{"formula": "Ca1 F8 Mg1 Sr2", "sg": "I4/mmm, No. 139", "xc": "SevenNet-0 (machine-learned potential)", "remark": "doubtful: the cell and its end members may not have kept one structure", "energy of mixing ΔE_mix (reference states: SrCaF4 and SrMgF4, both in space group P4/mmm) [meV per atom]": 3.118}
{"formula": "Hf3ZrO8", "sg": "I-42m", "case": "neutral Zr-on-Hf antisite (site 2 of 2), 48-atom cell", "xc": "PBE0", "calculated largest energy gap near the Fermi level [eV]": 6.852, "calculated energy gap between occupied and unoccupied states [eV]": 6.852}
{"formula": "tetragonal bismuth oxychloride", "case": "2D sheet, thickness 1 layer", "xc": "PBE+D3(BJ)", "cleavage energy Ecl [J/m2]": 0.42}
{"formula": "SiSSe", "sg": "Pc", "xc": "PBE0@PBE", "calculated band-gap energy [eV]": 3.74}
{"formula": "Ni1 Pt1 Si2(010)", "sg": "Pmc2_1, No. 26", "case": "d_slab = 22.9 Å", "xc": "DFT-LDA", "surface energy [J/m2]": 2.45}
{"formula": "ordered InSe0.75S0.25", "sg": "P3m1, No. 156", "case": "neutral vacancy on the Se sublattice (site 2 of 3), 32-site supercell", "xc": "PBE+D3(BJ)", "mean outward displacement of first-shell atoms from the defect site [Å]": -0.271, "largest host-atom relaxation distance [Å]": 0.276}
{"formula": "C4 N2 Nb3 Ta3", "sg": "C2, No. 5", "xc": "r²SCAN", "remark": "doubtful: it includes the strain energy of another functional's geometry", "energy of mixing ΔE_mix (reference states: TaNbN2 and TaNbC2, both in space group C2) [meV per atom]": -32.92}
{"formula": "Al5 Ni2", "sg": "R-3m, No. 166", "case": "Ge replacing Al (site 2 of 3), 1 out of 20", "xc": "GGA-PBEsol", "D(E) averaged from about 0.4 eV below to about 0.4 eV above EF [states/eV per atom]": 0.392}